Simulation summary

formula; space group; system; functional; density of states within about 0.4 eV of the Fermi level [states/eV per atom]
Sr2Pt4GaAl3; C222, orthorhombic; La incorporated on the Sr sublattice (La_Sr), substituted fraction x = 1/6; r2SCAN; 0.476
LaV2Si2C; P4/mmm, tetragonal; Pb incorporated on the Si sublattice (Pb_Si), substituted fraction x = 1/8; HSEsol; 0.393